Computed values

Al in contact with AlAs(001)
functional: r2SCAN
interface energy: 0.973 J/m²

YGe in contact with Ge(001)
functional: r2SCAN
interface energy: 0.641 J/m²

Li in contact with InGaP2(110)
functional: r2SCAN
interface energy: -2.95 J/m²

TiSi on GaP(001)
functional: r2SCAN
interface energy: 0.674 J/m²